| Compound | Space group | System | Theory | Remark | Result | measured |
|---|---|---|---|---|---|---|
| tetragonal MoPd4 | I4/m, no. 87 | - | WC | - | density of states N(E) averaged over approximately EF ± 0.2 eV 0.837 states/eV per atom | - |
| ZrTaSiGe | Pmmm | - | rev-vdW-DF2 | - | density of states N(E) averaged over approximately EF ± 0.2 eV 0.494 states/eV per atom; mean Fermi velocity ⟨vF⟩ 5.962 10⁵ m/s | - |
| tetragonal MnPtCu2 | P4/mmm, no. 123 | under an applied pressure of 2.5 GPa | GGA-PBEsol | - | density of states N(E) averaged over approximately EF ± 0.2 eV 0.356 states/eV per atom; mean Fermi velocity ⟨vF⟩ 5.374 10⁵ m/s; spin polarisation in the vicinity of the Fermi level -26.83 %; largest on-site spin moment 3.823 μB | - |
| rock-salt ZnSe | - | - | AM05 | - | density of states N(E) averaged over approximately EF ± 0.2 eV 0.360 states/eV per atom; mean Fermi velocity ⟨vF⟩ 4.771 10⁵ m/s | - |
| tetragonal ZrIr6Al | P4/mmm, no. 123 | -2% strain applied along the [001] axis | vdW-DF-cx | - | density of states N(E) averaged over approximately EF ± 0.2 eV 0.816 states/eV per atom | - |
| NbWPtCu | Pmm2 | at 16 GPa | SCAN+rVV10 | - | density of states N(E) averaged over approximately EF ± 0.2 eV 0.599 states/eV per atom; mean Fermi velocity ⟨vF⟩ 4.270 10⁵ m/s | - |
| RhPd7 | Fm-3m | - | GGA-PBEsol | - | density of states N(E) averaged over approximately EF ± 0.2 eV 1.939 states/eV per atom; Hill shear modulus 66.55 GPa; VRH Young's modulus 181.1 GPa; C11 268.9 GPa; C12 189.6 GPa; C44 94.18 GPa | - |
| hexagonal La2AuAgSi2 | P-6m2, no. 187 | - | r²SCAN | - | density of states N(E) averaged over approximately EF ± 0.2 eV 0.428 states/eV per atom | - |
| hexagonal Sr3PtIn3Sn2 | P-62m, no. 189 | +1% uniaxial deformation along [0001], cell otherwise fixed | LDA | - | density of states N(E) averaged over approximately EF ± 0.2 eV 0.404 states/eV per atom | - |
| tetragonal Mn3FePt4 | P4/mmm, no. 123 | - | optB88-vdW | not the ground state | density of states N(E) averaged over approximately EF ± 0.2 eV 0.607 states/eV per atom; spin polarisation in the vicinity of the Fermi level -45.10 %; largest on-site spin moment 3.900 μB | - |
| tetragonal BaLuCuFeO5 | P4mm, no. 99 | +1.5% uniaxial deformation along [110], cell otherwise fixed | r²SCAN | not the ground state | density of states N(E) averaged over approximately EF ± 0.2 eV 0.113 states/eV per atom; spin polarisation in the vicinity of the Fermi level 33.40 %; largest on-site spin moment 3.993 μB; strain energy 2.592 meV/atom; uniaxial stress (tension positive) 4.972 GPa | - |
| L12 Ni3Fe | Pm-3m | +1.5% biaxial strain in the (111) plane | HSE06 | - | density of states N(E) averaged over approximately EF ± 0.2 eV 0.166 states/eV per atom; spin polarisation in the vicinity of the Fermi level 59.86 %; largest on-site spin moment 3.573 μB; strain energy 6.557 meV/atom; mean in-plane stress (negative in compression) 5.926 GPa | unstrained Fe0.25Ni0.75 (Pm-3m): ordered moment 3.1 μB (single crystal, for Fe, 300 K, atomically ordered, neutron scattering) |
| rhombohedral Sn2PSe2 | R-3m, no. 166 | -0.8% strain applied along the [11-20] axis | rev-vdW-DF2 | - | density of states N(E) averaged over approximately EF ± 0.2 eV 0.266 states/eV per atom; strain energy 0.417 meV/atom; uniaxial stress (tension positive) -0.732 GPa | - |
| orthorhombic Ni3Au2AgBi2 | Amm2, no. 38 | - | HSE06 | - | density of states N(E) averaged over approximately EF ± 0.2 eV 0.347 states/eV per atom | - |
| orthorhombic Sc2Co2Zn | Immm, no. 71 | - | PBEsol+SOC | - | density of states N(E) averaged over approximately EF ± 0.2 eV 0.744 states/eV per atom | - |
| trigonal Hf2Zr3N4 | P-3m1, no. 164 | under an applied pressure of 3 GPa | r²SCAN | - | density of states N(E) averaged over approximately EF ± 0.2 eV 0.379 states/eV per atom | - |
| cubic Co7Sn | Fm-3m, no. 225 | - | GGA-PBEsol | - | density of states N(E) averaged over approximately EF ± 0.2 eV 1.313 states/eV per atom; spin polarisation in the vicinity of the Fermi level -67.43 %; largest on-site spin moment 1.680 μB | - |
| Au7Ag2 | P-31m | - | r²SCAN | - | density of states N(E) averaged over approximately EF ± 0.2 eV 0.244 states/eV per atom | - |
| trigonal WSn4C5 | P3m1, no. 156 | - | rSCAN | - | density of states N(E) averaged over approximately EF ± 0.2 eV 0.216 states/eV per atom | - |
| rhombohedral Ti2V2C3 | R3m, no. 160 | - | GGA-PBEsol | - | density of states N(E) averaged over approximately EF ± 0.2 eV 0.489 states/eV per atom | - |
| cubic Au3Sn | Fm-3m, no. 225 | - | GGA-PBEsol | - | density of states N(E) averaged over approximately EF ± 0.2 eV 0.203 states/eV per atom; mean Fermi velocity ⟨vF⟩ 11.32 10⁵ m/s; C11 115.7 GPa; C12 128.4 GPa; C44 23.64 GPa | - |
| tetragonal ScAuSn5 | P4/mmm, no. 123 | in the ScAuIn5 lattice | N12 | doubtful | density of states N(E) averaged over approximately EF ± 0.2 eV 0.700 states/eV per atom | - |
| tetragonal TiMn2Fe5 | I4/mmm, no. 139 | under an applied pressure of 10 GPa | GGA-PBEsol | doubtful | density of states N(E) averaged over approximately EF ± 0.2 eV 1.098 states/eV per atom; spin polarisation in the vicinity of the Fermi level -21.36 %; largest on-site spin moment 1.144 μB; magnetocrystalline anisotropy per atom (positive favours an easy axis over an easy plane) 0.052 meV/atom; magnetocrystalline anisotropy energy density (positive for an easy axis) 0.796 MJ/m³; μ_orb of the most magnetic element 0.035 μB | - |
| monoclinic TaTi3P4 | C2, no. 5 | under an applied pressure of 12 GPa | BEEF-vdW | - | density of states N(E) averaged over approximately EF ± 0.2 eV 0.899 states/eV per atom | - |
| Sb4GaN4As | I-4m2 | - | rev-vdW-DF2 | doubtful | density of states N(E) averaged over approximately EF ± 0.2 eV 0.369 states/eV per atom | - |
| tetragonal CeSi2 | I41/amd, no. 141 | in the PuSi2 lattice | LDA | - | density of states N(E) averaged over approximately EF ± 0.2 eV 1.422 states/eV per atom | - |
| rhombohedral CrMo2C2 | R-3m, no. 166 | in the VMo2C2 lattice | r2SCAN+rVV10 | - | density of states N(E) averaged over approximately EF ± 0.2 eV 0.541 states/eV per atom; spin polarisation in the vicinity of the Fermi level -0.11 %; largest on-site spin moment 2.045 μB | - |
| D019 MoIr3 | - | -1.5% equibiaxial strain in (0001), other strain components zero | EV93 | doubtful: the average over energy may be far from the value at the Fermi level itself, and can even change the other way | density of states N(E) averaged over approximately EF ± 0.2 eV 0.578 states/eV per atom | - |
| tetragonal YCo2Si2 | I4/mmm, no. 139 | under an applied pressure of 20 GPa | r2SCAN+rVV10 | - | density of states N(E) averaged over approximately EF ± 0.2 eV 0.414 states/eV per atom | - |
| tetragonal In2PSb | P-4m2, no. 115 | under an applied pressure of 4.5 GPa | GGA-PBEsol | - | density of states N(E) averaged over approximately EF ± 0.2 eV 0.372 states/eV per atom; mean Fermi velocity ⟨vF⟩ 10.18 10⁵ m/s | - |
| cubic SrTaO3 | - | - | AM05 | - | density of states N(E) averaged over approximately EF ± 0.2 eV 0.225 states/eV per atom | - |
| hexagonal Hf2AlO | P63/mmc, no. 194 | - | HSE06 | - | density of states N(E) averaged over approximately EF ± 0.2 eV 0.354 states/eV per atom; Hill shear modulus 101.8 GPa; VRH Young's modulus 252.1 GPa; C11 295.8 GPa; C12 76.35 GPa; C13 113.0 GPa | - |